## MgPb2SSe2 (P3m1), neutral Pb_S defect, 24-atom supercell
r²SCAN+SOC results
remark: doubtful: the moment doesn't fit the electron count, so bands are partly filled on this k-mesh
net magnetic moment of the simulation cell (spin only): 1.359 μ_B
highest spin magnetic moment among all atomic sites: 0.238 μ_B
largest single-atom μ_orb (magnitude): 0.061 μ_B

## Ti3Cu2 (I4/mmm), (1 1 0)-oriented surface, t_film = 6.5 Å
PET-MAD-S 1.6 (machine-learned potential) results
E_surf: 2.05 J m⁻²